First-principles data

PBE0-D3(BJ)//ωB97X-D3(BJ) gives the gas-phase ion-pair formation e⁻ + NbO(OH)(OiPr)2 → NbO(OH)(OiPr)⁻ + OiPr⁺ (rearranged) + e⁻ (remark: not checked against measurements) an Eth (thermochemical, 0 K) of 9.47 eV.